Simulation summary

crystal & symmetry & system & method & remark & result \\
\hline
magnesium orthosilicate & P-3m1, trigonal & Mg vacancy, site 3f at 0.5 0 0.5 & r²SCAN with HSE06 band edges & - & transition level above valence band (-1/-2) 2.85 eV; transition level below conduction band (-1/-2) 3.82 eV \\
LaBa2SbO6 & R-3, rhombohedral & interstitial H & HSE & - & transition level above valence band (+1/-1) 3.98 eV; transition level below conduction band (+1/-1) 1.87 eV \\
yttrium orthoaluminate perovskite & - & interstitial O & r²SCAN with HSE06 band edges & further charges may be stable & transition level above valence band (+1/0) 1.12 eV; transition level below conduction band (+1/0) 6.24 eV; transition level above valence band (0/-2) 3.88 eV; transition level below conduction band (0/-2) 3.48 eV \\
Ga2CuAgTe2Se2 & C2, monoclinic & Mg on the Cu site & HSE & - & transition level above valence band (+1/0) 1.19 eV; transition level below conduction band (+1/0) 0.00 eV \\
Au2Sr4BaO8 & I4/mmm, tetragonal & vanadium on the Sr site & HSE & - & transition level above valence band (+3/+2) 0.11 eV; transition level below conduction band (+3/+2) 2.91 eV; transition level above valence band (+2/+1) 0.83 eV; transition level below conduction band (+2/+1) 2.19 eV; transition level above valence band (+1/0) 1.32 eV; transition level below conduction band (+1/0) 1.70 eV \\
InMg2AgTe4 & I-42m, tetragonal & Mg vacancy & HSE & - & transition level above valence band (-1/-2) 0.77 eV; transition level below conduction band (-1/-2) 1.28 eV \\
orthorhombic distrontium silicide & - & interstitial Si & r²SCAN with HSE06 band edges & - & transition level above valence band (+2/+1) 0.30 eV; transition level below conduction band (+2/+1) 0.51 eV \\
AlN & P42/mnm & Cr on Al's site & r²SCAN with HSE06 band edges & - & transition level above valence band (+2/+1) 0.54 eV; transition level below conduction band (+2/+1) 4.66 eV; transition level above valence band (+1/0) 2.88 eV; transition level below conduction band (+1/0) 2.32 eV; transition level above valence band (0/-1) 3.98 eV; transition level below conduction band (0/-1) 1.22 eV \\